Simulation summary

## CdMgSe3Zn (space group P3m1), P at the Se position (next to 1 Cd and 3 Mg), site fraction 1/12
r²SCAN+D3(BJ) results
remark: doubtful: the moment doesn't fit the electron count, so bands are partly filled on this k-mesh
net spin magnetisation per cell: 0.776 μB
largest local magnetic moment (spin contribution): 0.281 μB